First-principles data

* NbW2C3 [P-62m], at p = 10 GPa: r²SCAN a-axis length 5.078 angstrom, lattice parameter c 2.827 angstrom, crystallographic density D_x 13.06 g/cm^3, average nearest-neighbor distance 2.197 angstrom
* GeSi5N8 [Pm], -3% (001) biaxial strain: PBE a-axis length 7.486 angstrom, b-axis length 2.866 angstrom, lattice parameter c 7.815 angstrom, crystallographic density D_x 3.666 g/cm^3, average nearest-neighbor distance 1.730 angstrom, shortest Si–neighbor distance in the first coordination shell 1.711 angstrom
* In4Se3S [P3m1], uniaxial strain ε = -0.5% along [1-100]: PBE+D3(BJ) a-axis length 3.974 angstrom, lattice parameter c 16.44 angstrom, crystallographic density D_x 5.363 g/cm^3, average nearest-neighbor distance 2.621 angstrom, shortest S–neighbor distance in the first coordination shell 2.555 angstrom, maximum first-shell S–neighbour separation r_max 2.558 angstrom
* IrCo2 [P-3m1], at p = 20 GPa: PBEsol (remark: not the ground state) a-axis length 2.545 angstrom, lattice parameter c 5.979 angstrom, crystallographic density D_x 15.35 g/cm^3, average nearest-neighbor distance 2.416 angstrom, shortest Ir–neighbor distance in the first coordination shell 2.538 angstrom, maximum first-shell Ir–neighbour separation r_max 2.545 angstrom
* YScAlN3 [C2/m]: r²SCAN a-axis length 10.64 angstrom, b-axis length 3.251 angstrom, lattice parameter c 8.867 angstrom, crystallographic density D_x 4.812 g/cm^3, average nearest-neighbor distance 2.095 angstrom, interaxial angle β in the conventional cell 114.1 degrees
* Li2AgNbO4 [P-6m2], at 4 GPa: PBEsol a-axis length 3.478 angstrom, lattice parameter c 9.145 angstrom, crystallographic density D_x 4.830 g/cm^3, average nearest-neighbor distance 1.980 angstrom, shortest O–neighbor distance in the first coordination shell 1.889 angstrom, maximum first-shell O–neighbour separation r_max 2.073 angstrom
* MnRuCo2Pb2 [P-3m1]: PBE a-axis length 4.410 angstrom, lattice parameter c 5.677 angstrom, crystallographic density D_x 11.95 g/cm^3, average nearest-neighbor distance 2.676 angstrom, shortest Pb–neighbor distance in the first coordination shell 2.634 angstrom, maximum first-shell Pb–neighbour separation r_max 3.049 angstrom
* MgZnSn4O10 [Amm2]: r²SCAN a-axis length 10.26 angstrom, b-axis length 3.944 angstrom, lattice parameter c 10.34 angstrom, crystallographic density D_x 5.752 g/cm^3, average nearest-neighbor distance 2.012 angstrom
* diniobium carbide (Nb2C) [P-3m1], uniaxial strain ε = +1.5% along [11-20]: PBE a-axis length 3.122 angstrom, lattice parameter c 4.968 angstrom, crystallographic density D_x 7.744 g/cm^3, average nearest-neighbor distance 2.177 angstrom, shortest C–neighbor distance in the first coordination shell 2.177 angstrom, maximum first-shell C–neighbour separation r_max 2.206 angstrom; vs observed: unstrained Nb2C (Mo2C type, P-3m1): a = 3.122, c = 4.964 Å, density = 7.85 g/cm³ (x-ray)
* RuNbO4 [Cmmm], at p = 15 GPa: PBE a-axis length 6.414 angstrom, b-axis length 6.505 angstrom, lattice parameter c 3.094 angstrom, crystallographic density D_x 6.637 g/cm^3, average nearest-neighbor distance 1.976 angstrom, shortest O–neighbor distance in the first coordination shell 1.968 angstrom
* KBiTe2 [R-3m], +0.8% (0001) biaxial strain: PBE a-axis length 4.634 angstrom, lattice parameter c 24.78 angstrom, crystallographic density D_x 5.442 g/cm^3, average nearest-neighbor distance 3.291 angstrom, shortest Bi–neighbor distance in the first coordination shell 3.194 angstrom, maximum first-shell Bi–neighbour separation r_max 3.194 angstrom
* AuSi2N3 [Cmc2_1], +1.2% (100) biaxial strain: r²SCAN a-axis length 9.481 angstrom, b-axis length 5.647 angstrom, lattice parameter c 5.067 angstrom, crystallographic density D_x 7.227 g/cm^3, average nearest-neighbor distance 1.818 angstrom, shortest Si–neighbor distance in the first coordination shell 1.750 angstrom
* bismuth monotelluride (BiTe) [Fm-3m]: PBEsol a-axis length 6.391 angstrom, crystallographic density D_x 8.565 g/cm^3, average nearest-neighbor distance 3.195 angstrom; vs observed: a = 6.47 Å (halite, 298 K); BiTe (tsumoite, P-3m1): density = 8.16 g/cm³ (natural mineral, directly measured)
* MgZnO2 [Cm]: LDA a-axis length 11.54 angstrom, b-axis length 3.222 angstrom, lattice parameter c 5.528 angstrom, crystallographic density D_x 4.455 g/cm^3, average nearest-neighbor distance 1.939 angstrom, interaxial angle β in the conventional cell 118.0 degrees
* Zr2Ga3Al3 [I-4m2], -1.6% (001) biaxial strain: PBEsol a-axis length 3.906 angstrom, lattice parameter c 17.21 angstrom, crystallographic density D_x 5.978 g/cm^3, average nearest-neighbor distance 2.764 angstrom, shortest Al–neighbor distance in the first coordination shell 2.762 angstrom, maximum first-shell Al–neighbour separation r_max 2.998 angstrom
* Ba2SrSn3O9 [P4/mmm]: PBEsol a-axis length 4.105 angstrom, lattice parameter c 12.31 angstrom, crystallographic density D_x 6.904 g/cm^3, average nearest-neighbor distance 2.216 angstrom, shortest Ba–neighbor distance in the first coordination shell 2.902 angstrom, maximum first-shell Ba–neighbour separation r_max 2.929 angstrom